Calculations on a B atom (bonded to H and 2 N; one of 3 alike) of gaseous borazine (isolated molecule) with PBEsol ΔSCF on r2SCAN+rVV10 geometries yield a core-level B 1s binding energy (from the vacuum level, calibrated to one measured line) of 196.29 eV and a core-level B 1s binding-energy shift (relative to B bonded to 3 Cl in gaseous BCl3) of -3.69 eV. Calculations on aqueous SiHF-Si on an edge of a ten-atom cage cut from silicon and capped with H, as on a (100) face (before any attack on the bond shown by the dash) with ωB97M-V/SMD//B3LYP-D4 yield a Si-Si Wiberg bond order (bond to the leaving group) of 0.96, an intrinsic atomic orbital charge on the central Si of 0.78 e, an intrinsic atomic orbital charge on the leaving Si of -0.01 e, a HOMO energy of -9.369 eV and a LUMO energy (may be a diffuse state) of 0.244 eV. With RPBE//rev-vdW-DF2, we obtain for SiHN(C(CH3)(NCH3))(CH3)* → Me-amd* + SiH* on the Ni(111) surface (Me-amd: N,N'-dimethylacetamidinate) (remark: not checked against measurements) a reaction energy (each species adsorbed separately) of -0.02 eV. With ωB97M-V without VV10//ωB97X-D3(BJ), we obtain for gaseous Zn(acac) (name: (acetylacetonato)zinc) a dipole moment of 2.64 D. Calculations on interstitial F at the metastable form of the coincidence interface of C54 TiSi2(001) with N-terminated wurtzite AlN(000-1) (one solute atom per 0.79 nm², matched at 4:9 surface cells, rotated by 0.1°, AlN strained by 2.5% and 1.9%, with a the shortest axis and c the longest) with RPBE (remark: the same calculation in r2SCAN missed its lab check; an idealized interface, with no sites tried inside the AlN; the clean interface may be only metastable; a lower, rearranged form on a fracture surface isn't counted; the conductor would break within itself first; includes a transfer of charge that parted faces wouldn't have) yield a Rice-Wang change in the work of separation per solute atom (negative if embrittling) (solute on the AlN fracture surface) of 1.09 eV. Calculations on an N atom (in C4H15HfN2O3Si; bonded to 2 C and Si) of the adsorbed product of the step Hf-O-H* + SiH(NMe2)3 → Hf-O-SiH(NMe2)2* + HNMe2 (earlier: HfCl4 binds at O-H and loses Cl as HCl, then H2O replaces the grafted group's Cl with OH, releasing HCl (three times)) on α-cristobalite SiO2(101) surface with 4.9 single silanol groups per nm² (coverage 0.61 per nm²) with r2SCAN ΔSCF on r2SCAN+rVV10 geometries (remark: its lab check passed, but had no case like this; the product may have lower forms) yield a core-level N 1s binding energy (from the vacuum level of the adsorbate-free surface, calibrated to one measured line) of 404.31 eV. Calculations on the reaction Ru(dmbd)(CO)2* + H2 → Ru(dmbd)(CO)2(H2) (which leaves the surface) on amorphous Si3N4 with 4.3 NH2 and 4.3 NH per nm², carrying the product of Ru(dmbd)(CO)3 → Ru(dmbd)(CO)2* + CO (1.16 nm² cell, gas at 10 Pa) with transition-state theory on HSE06-D3(BJ)//r2SCAN+rVV10 (remark: not checked against measurements; its edge-sharing tetrahedra may be unusually reactive; one patch of a glass that a learned potential made; the slab has a lower form) yield a Arrhenius activation energy of the reaction from the adsorbed state (250 °C) of 1.09 eV, a log10 of the rate constant of the reaction from the adsorbed state in s⁻¹ (250 °C) of 2.7, a log10 of the reverse rate constant in s⁻¹ (250 °C) of 7.4, a Arrhenius activation energy of desorption of the gaseous product (250 °C) of 0.64 eV, a log10 of the rate constant of desorption of the gaseous product in s⁻¹ (250 °C) of 11.5 and a log10 of the reaction probability per collision (250 °C) of -10.4. Calculations on MnP-type PtSi(010) carrying a lone C adsorbate in every surface cell (134 Å² surface cell) with r2SCAN + Boltzmann transport (remark: this method missed its lab check on pure metals) yield a diffuseness 1 - p of electron scattering (share of drift momentum lost, 0 if specular) of 0.751, an added resistivity times thickness per surface of a thick film (averaged over current directions) of 21.87 μΩ cm nm, an added resistivity times thickness per surface of a thick film (current along [100]) of 23.36 μΩ cm nm, an added resistivity times thickness per surface of a thick film (current along [001]) of 20.35 μΩ cm nm, a diffuse-scattering cross-section per defect of 59.4 Å² and a rise in resistivity times thickness over the clean surface's, scaled to one defect per nm² of 17.30 μΩ cm nm. Calculations on the gas-phase reaction CH3CH2OH + Si(OCH3)(OSiH3)3 → Si(OH)(OSiH3)3 + CH3CH2OCH3 (second reactant: a molecular model of a methoxy group; surface modeled: silica) with r2SCAN-D4//ωB97X-D3(BJ) (remark: not checked against measurements) yield a reaction enthalpy at 298 K of -18.1 kJ/mol. With ωB97M-V with measured sublimation enthalpies, we obtain for the reaction 1/2 [RuF5]2(g) + 5/3 SiH3CH3(g) → Ru(s) + 5/3 SiF3CH3(g) + 5/2 H2(g) (remark: this method missed its lab check) a reaction enthalpy at 298 K of -11.98 eV. With DFT-r2SCAN, we obtain for GeNiTa [No. 62] (r2SCAN structure, axes b < a < c) a ballistic conductance per area (across the (111) plane) of 0.372 ×10¹⁵ S/m². Calculations on the rupture of the Si–N linkage upon OH⁻ attack on Si(OH)3–NHSiH3 (a molecular model of silicon nitride) in aqueous media (3 further explicit waters, etchant at 1 mol/L, associative path) with r2SCAN-D4/SMD//B3LYP-D4 (remark: this method missed its lab check; the change with temperature is unreliable; ωB97M-V's Si-N barriers are far below those from measured etch rates) yield a log10 of the Eyring rate per bond in s⁻¹ (80 °C, 1 mol/L of etchant) of 4.8. With r2SCAN+rVV10, we obtain for layered hexagonal GaN alloyed with Gd (16.7% of the cation sublattice), flat layers imposed (clamped to the wurtzite phase's (0001) plane at -1% biaxial strain, one quasi-random Ga40Gd8N48 cell) (remark: the same calculation in HSE06 missed its lab check; 4f levels left out) a calculated band gap (counting any defect levels) of 2.01 eV. With B3LYP-D4/C-PCM, we obtain for the fourth transition state in the aqueous cleavage of the Zr-O bond of Zr(OH)3-OSi(OH)3 (a cluster model of a silicate of Zr) by HF2⁻ (3 further explicit waters, etchant at 1 mol/L, a path on which the metal first binds the new group; at this point: Zr-O breaks) a Zr-O distance (bond to the leaving group) of 3.161 Å and a magnitude of the imaginary frequency of 48 cm-1. Calculations on the reaction SiH3Cl → SiH3* + Cl* on amorphous Al2O3 with 7.2×10¹⁴ OH/cm² (1.11 nm² cell, gas at 10 Pa) with transition-state theory on optB88-vdW//r2SCAN+rVV10 (remark: r2SCAN+rVV10 missed its lab check on sticking probabilities; a lower path may exist; includes a surface proton's move; one patch of a glass that a learned potential made; the slab has a lower form; with estimated vibrations) yield a log10 of the rate constant of the reaction from the adsorbed state in s⁻¹ (250 °C) of 0.5. Calculations on the gas-phase reaction MoCp2H2 + NH3 → MoCpH2(NH2) + CpH with r2SCAN-D4//PBE0-D3(BJ) (remark: not checked against measurements; the saddle lies below the separated products; the barrier from the reactants' complex may be much higher) yield an activation enthalpy at 298 K (one step, from separated reactants) of 172.9 kJ/mol.